At the HSE06 ΔSCF on r²SCAN geometries level, the aluminum-silicon pair (Al_Ga–Si_Ga) in indium gallium zinc oxide [No. 10] (Ga and Zn ordered in rows, charge +1, atom: Si with 4 O at 1.63 to 1.67 Å, part of the defect) (remark: such values missed their lab check; the frozen core may make Si's shifts 10 to 20% too large) shows a core-level Si 2p binding-energy shift (relative to Si on Ga's site at charge +1) of -0.03 eV.